Simulation summary

According to HSE06, TiV3O8 (Cc) has a calculated energy gap of 1.91 eV.
At the r2SCAN+rVV10 level, cubic Bi2 C1 La6 (Fm-3m) shows a total spin moment (SOC included) of 1.90 μB per formula unit.
At the r2SCAN+rVV10 level, triclinic C4H10CaN2O5 (P-1) shows an electric field gradient Vzz at Ca of -1.65 ×10²¹ V/m², a calcium electric field gradient (EFG) asymmetry parameter of 0.91, a magnitude of the Ca quadrupole coupling constant of 1.62 MHz and a position of the highest-frequency peak in the calcium NQR spectrum of 0.317 MHz.
At the r2SCAN level, tetragonal Ir9 Sc1 Ti2 (P4/mmm) (remark: metallic, and in good metals electrons carry most of the heat) shows a K/G of 1.88, a P-wave velocity VP of 5.35 km/s, a vt of 2.99 km/s, a mean sound velocity vm of 3.33 km/s, a characteristic Debye temperature Θ of 406 K and a lower limit of lattice thermal conductivity of 1.1 W m⁻¹ K⁻¹.
According to r2SCAN shifted to the HSE06 gap, trigonal F6 K1 Na1 Pa1 (P-3) has a long-wavelength index of refraction of 1.49, an electronic dielectric constant of 2.22, an optical constant n at 589 nm of 1.50, a birefringence Δn at long wavelengths of 0.012, a Δn(589 nm) of 0.012 and an Abbe number (νd) of 79.
At the r2SCAN+U level, monoclinic Li4 O6 Sc1 U1 (C2) shows an occupation n_2p per O atom of 4.9 and a mean energy of the filled oxygen 2p states measured from the valence band edge of -3.18 eV.
According to r2SCAN, tetragonal Ag1 Hf1 (P4/nmm) has a ⟨V_Bader⟩(Hf) of 17.9 Å³ and a ⟨V_Bader⟩(Ag) of 20.3 Å³.
At the r2SCAN level, tetragonal Co3 Ir1 (I4/mmm) shows a site-resolved magnetic moment (Ir) of 0.84 Bohr magnetons.